Calculated properties

| compound | symmetry | case | theory | remark | highest phonon wavenumber at q = 0 (without LO–TO splitting) [cm⁻¹] |
|---|---|---|---|---|---|
| MoO6W | Amm2, No. 38 | uniaxial [010] strain of -1.5% | DFT-PBE | without LO-TO splitting | 943 |